{"compound": "LaPtZn₂Ge", "space_group": "Imm2", "method": "DFT-r2SCAN", "DOS(EF) [per eV per atom]": 0.46}
{"compound": "MgPd₁₄Au", "space_group": "Amm2", "method": "DFT-r2SCAN", "DOS(EF) [per eV per atom]": 1.09}
{"compound": "Nb₃Rh", "space_group": "Fm-3m", "method": "DFT-r2SCAN", "DOS(EF) [per eV per atom]": 0.59}
{"compound": "PtGaO₂", "space_group": "R-3m", "method": "DFT-r2SCAN", "DOS(EF) [per eV per atom]": 0.12}
{"compound": "ZrRhAu2", "space_group": "I4/mmm", "method": "DFT-r2SCAN", "DOS(EF) [per eV per atom]": 0.29}
{"compound": "CsCl-type LaIn", "method": "DFT-r2SCAN", "DOS(EF) [per eV per atom]": 0.42}
{"compound": "LaYNiCu", "space_group": "F-43m", "method": "DFT-r2SCAN", "DOS(EF) [per eV per atom]": 0.77}
{"compound": "Rb2PtI5", "space_group": "Cmmm", "method": "r2SCAN+rVV10", "DOS(EF) [per eV per atom]": 0.082}